Computed values

ordered In0.375Ga0.625P0.875As0.125 (#8), neutral In vacancy (site 2 of 3), relative to the pure elements, supercell of 32 atoms by LDA (remark: doubtful: it includes the strain energy of another functional's geometry) => defect formation energy 3.96 eV
In2MnTeO8 (#65), Cd dopant on an In site, 1 in every 4 substituted by BEEF-vdW => calculated widest gap near the Fermi level 0.296 eV, calculated gap between filled and empty levels 0.000 eV
CaRhGe3 (#107), Cd dopant on a Ca site, 1 in every 5 substituted by HSE06 => substitution energy 2.80 eV
YBr3, neutral Br vacancy in a sheet, supercell size: 32 atoms by LDA (remark: doubtful: the cell's symmetry or starting geometry may have kept it from a lower structure) => largest spin moment on one atom 0.177 μB
ordered CdSe0.625Te0.375 (#156), neutral Cd vacancy (site 2 of 8), supercell size: 48 atoms by r²SCAN+rVV10 (remark: doubtful) => net spin moment of the cell 0.223 μB, largest spin moment on one atom 0.082 μB
Mo8P5 (#6) by HSE06 => density of states within about 0.4 eV of the Fermi level 0.410 states/eV per atom
In2Al3PAs4 (I-4m2), Sb substituting for As (site 1 of 2), 1 in 12 by PBEsol => substitution energy 0.65 eV
Li6S2Se (#139) by PET-OMat-S (machine-learned potential) => energy of formation -1.33 eV per atom
Hf2Fe7 (C2/m), neutral Fe vacancy (site 1 of 3), 36-atom cell, Hf-rich by PBEsol => defect formation energy 2.19 eV
Y6Ir3CoNi2Zn3 (#44) by SOGGA => density of states within about 0.4 eV of the Fermi level 0.669 states/eV per atom
ordered In0.75Al0.25P0.625Sb0.375 (#6), Ga dopant on an In site (site 5 of 6), 1 in every 12 substituted by PBEsol => substitution energy 0.00 eV
ordered Mg0.2Cd0.8S0.6Te0.2Se0.2 (#6) by PBEsol => calculated band gap 0.39 eV